Simulation summary

Task: estimate the r²SCAN result for interstitial Cu in ferroelectric LiNbO3 [R3c] (remark: the spin is unsure; a lower state may be missing; the guest may have taken a host atom's site).
Answer: unpaired electron number in the q = +4 state 1, unpaired electron number in the q = +3 state 2, unpaired electron number in the q = +2 state 1, unpaired electron number in the q = +1 state 0.0, m_loc(Cu), q = +4, PAW-sphere projection 0.44 μB and m_loc(Cu), q = +3, PAW-sphere projection 0.95 μB